DFT results

PBEsol predicts that the neutral V_As defect (4-fold site) in AlB3P2As2 [P3m1] (32-atom cell, from the pure elements) has an E_form of -0.28 eV. GFN1-xTB (tight binding) gives the Te_As defect (site 2 of 2) in B3N2As [P3m1] (1 in 8) a N(E) within ~0.4 eV of EF of 0.182 states/eV per atom. AM05 predicts that the W_Ta defect (site 2 of 2) in Ta3Ti2VC6 [P-1] (1 in 6) has a N(E) within ~0.4 eV of EF of 0.365 states/eV per atom. HSE06 predicts that Ti substituting for Mn in MnNiF6 [R-3] (1 in 4) has a calculated maximum gap around the Fermi energy of 3.492 eV, a calculated HOMO-LUMO gap of 3.492 eV, a net magnetic moment of the simulation cell (spin only) of 17 Bohr magnetons and a largest local spin magnetic moment μ_spin of 2.951 Bohr magnetons. HSE06 gives ScAl3Se4Te2 [C2] a calculated band gap of 1.15 eV. r²SCAN gives Hf4C2AsS [P-6m2] a N(E) within ~0.2 eV of EF of 0.330 states/eV per atom. HSE06 predicts that N substituting for O in Li2O [P42/mnm] (1 in 8) has a lattice constant a of 4.334 Å, a c lattice constant of 3.037 Å, a mean distance between the dopant and its 6 nearest neighbours of 1.981 Å and a volumetric strain based on volume per atom of 2.458 %. HSE06 gives the (100) surface of Pt6Ni5Al [C2/m] (19.4 Å film) a calculated band gap of 0.00 eV.